Calculated properties

La1 Li1 O4 V1(100) surface (space group P4/nmm), film thickness 7.6 Å by r²SCAN (remark: doubtful: it includes the strain energy of another functional's geometry) => specific surface energy 0.9 J/m2
ilmenite MgTiO₃(0001) surface, film thickness 18.7 Å by r²SCAN => specific surface energy 2.1 J/m2